| crystal | system | theory | remark | energy of the parent bulk crystal relative to the bulk monoclinic (P21/c) phase [meV per cation] |
|---|---|---|---|---|
| free-standing (112) slab of tetragonal (P42/nmc) HfO2 with 8 cation layers | (a, b, c) = (3.6, 3.6, 5.2) Å for indexing, bare slab in a (1 × 2) simulation cell | one-shot HSE06 on r²SCAN+rVV10 orbitals and geometries | not checked against measurements | 155.5 |